Calculated properties

Within CCSD(T)//ωB97X-D3(BJ), the protolytic elimination of HF from SiHF3 + H2 to form SiH2F2 in the gas phase is found to have a ΔH_rxn at 298 K of 149.4 kJ/mol.